Compound; Space group; Method; Result
Ti₂CoRhAs₂; Pm, No. 6; r2SCAN; "electron mass (along a) 2.0 m_e; electron mass (along b) 2.6 m_e"
InAl₄S₇; Pmn2₁, No. 31; r2SCAN; "electron mass (along a) 11 m_e; electron mass (along c) 44 m_e"
Sr₄AsBr₅; C2/m, No. 12; r2SCAN+rVV10; "electron mass (along b) 0.30 m_e; electron mass (along c) 0.41 m_e; electron mass (normal to the bc plane) 11 m_e"
BaEuCu₂S₂F₂; P4mm, No. 99; r2SCAN; "electron mass (in the ab plane) 0.38 m_e; electron mass (along c) 3.2 m_e"
Cs₃RbHg₂Sn₂; Pm, No. 6; r2SCAN; "electron mass (at 11° from [10−1]) 0.51 m_e; electron mass (at 8° from [101]) 0.96 m_e; electron mass (along b) 1.1 m_e"
CsLa₂Ag₃S₅; Cmcm, No. 63; r2SCAN+rVV10; "electron mass (along b) 0.31 m_e; electron mass (along a) 0.35 m_e; electron mass (along c) 0.36 m_e"
Tl₂Mn₃Cl₈; C2/m, No. 12; r2SCAN+U+rVV10; "electron mass (at 29° from the normal to the ab plane) 4.4 m_e; electron mass (along b) 5.6 m_e; electron mass (at 9° from [10−1]) 6.3 m_e"
ZnGe₂Br₆; C2/c, No. 15; r2SCAN+rVV10; "electron mass (along c) 0.17 m_e; electron mass (normal to the bc plane) 8.9 m_e; electron mass (along b) 27 m_e"
Ni₅(SeO₃)₄Br₂; P-1, No. 2; r2SCAN+U; "electron mass (along [1−10]) 2.4 m_e; electron mass (at 10° from c) 44 m_e"
TlPaSe₃; R-3, No. 148; r2SCAN+rVV10; "electron mass (in the ab plane) 21 m_e; electron mass (along c) 25 m_e"
Ca₃Te₂Se; Immm, No. 71; r2SCAN+rVV10; "electron mass (along b) 0.34 m_e; electron mass (along a) 0.40 m_e; electron mass (along c) 0.42 m_e"
Ba2AlV2F11; P32; r2SCAN+U; "electron mass (in the ab plane) 1.6 m_e; electron mass (along c) 0.89 m_e"
Ru2O5; C2/m; r2SCAN; "electron mass (along b) 0.99 m_e; electron mass (at 2° from c) 2.8 m_e; electron mass (at 2° from the normal to the bc plane) 11 m_e"
TlLa₂AgS₄; Cmcm, No. 63; r2SCAN+rVV10; "electron mass (along a) 0.46 m_e; electron mass (along b) 1.1 m_e"
AcCrO₄Br; C2/m, No. 12; r2SCAN; "electron mass (along c) 6.9 m_e; electron mass (normal to the bc plane) 16 m_e; electron mass (along b) 28 m_e"
Ca₃CuRhO₆; C2/c, No. 15; r2SCAN; "electron mass (at 36° from the normal to the bc plane) 5.6 m_e; electron mass (along b) 10 m_e; electron mass (at 36° from c) 12 m_e"
LiBaYBr₆; P-31c, No. 163; r2SCAN+rVV10; "electron mass (in the ab plane) 3.0 m_e; electron mass (along c) 5.2 m_e"
titanium(IV) hydrogen phosphate; P2₁/c, No. 14; r2SCAN+rVV10; "electron mass (along a) 3.2 m_e; electron mass (along b) 23 m_e"
PbPdNpO6; P-31c; r2SCAN; "electron mass (in the ab plane) 2.8 m_e; electron mass (along c) 9.6 m_e"
Ga₆(BO₃)₅F₃; P6₃/m, No. 176; r2SCAN; "electron mass (in the ab plane) 0.48 m_e; electron mass (along c) 0.44 m_e"
KCaUBr6; P-31c; r2SCAN+U; electron mass (in the ab plane) 6.1 m_e
SrFeF₄; C2/c, No. 15; r2SCAN+U; "electron mass (at 14° from c) 1.3 m_e; electron mass (at 14° from the normal to the bc plane) 1.6 m_e; electron mass (along b) 1.8 m_e"
Ba₅Nb₂O₁₀; Cmc2₁, No. 36; r2SCAN; "electron mass (along c) 0.94 m_e; electron mass (along a) 1.0 m_e; electron mass (along b) 2.2 m_e"
Mg₂MnSbO₆; P1, No. 1; r2SCAN+U; "electron mass (along c) 1.8 m_e; electron mass (at 28° from b) 41 m_e"
Bi₂Ge₂S₅; P-3m1, No. 164; r2SCAN+rVV10; "electron mass (in the ab plane) 0.18 m_e; electron mass (along c) 8.6 m_e"
AgAuS; P21/m; r2SCAN+rVV10; "electron mass (at 7° from the normal to the ab plane) 0.081 m_e; electron mass (along b) 0.13 m_e; electron mass (at 7° from a) 0.95 m_e"
lithium metaarsenate; C2/c, No. 15; r2SCAN; "electron mass (at 6° from c) 0.47 m_e; electron mass (along b) 0.62 m_e; electron mass (at 6° from the normal to the bc plane) 0.66 m_e"
CsKMgBr₄; P2₁/m, No. 11; r2SCAN+rVV10; "electron mass (at 18° from c) 0.36 m_e; electron mass (at 18° from the normal to the bc plane) 0.37 m_e; electron mass (along b) 0.38 m_e"
Rb₃Ho₂TmTe₆; C2/m, No. 12; r2SCAN+rVV10; "electron mass (along b) 0.41 m_e; electron mass (along a) 0.41 m_e; electron mass (normal to the ab plane) 0.71 m_e"
ZnSb2F8; C2/m; r2SCAN+rVV10; "electron mass (along b) 0.66 m_e; electron mass (at 14° from [10−1]) 1.1 m_e; electron mass (at 19° from [101]) 4.2 m_e"
SrGaPO; P6₃mc, No. 186; r2SCAN; "electron mass (in the ab plane) 0.22 m_e; electron mass (along c) 1.5 m_e"
Li₂MgGeCl₆; R3, No. 146; r2SCAN; "electron mass (in the ab plane) 2.0 m_e; electron mass (along c) 1.3 m_e"